Simulation summary

SrCu$_{4}$Au$_{8}$(100) slab (No. 139) by r²SCAN -> surface energy 0.98 J/m2
AuRhTe$_{4}$(100) slab (No. 10) by r²SCAN+rVV10 -> surface energy 0.45 J/m2
NaPt$_{3}$B(10$\bar{1}$0) slab (No. 191) by r²SCAN -> surface energy 1.55 J/m2
Ti$_{3}$Pb(0001) slab (No. 194) by r²SCAN -> surface energy 1.38 J/m2
AcIr$_{2}$Zn$_{4}$(310) slab (No. 136) by r²SCAN -> surface energy 1.27 J/m2
Mg$_{6}$AgIn$_{3}$(100) slab (No. 11) by r²SCAN -> surface energy 0.71 J/m2
Mg$_{2}$ZrIr$_{3}$(001) slab (No. 65) by r²SCAN -> surface energy 2.09 J/m2
La$_{2}$Al$_{4}$O$_{9}$(201) slab (No. 55) by r²SCAN -> surface energy 1.17 J/m2